Calculated properties

When gaseous RhCl4⁻ (triplet, anion of: rhodium tetrachloride) is calculated with PBE0-D3(BJ)//ωB97X-D3(BJ), the E(singlet) − E(triplet) is 0.34 eV.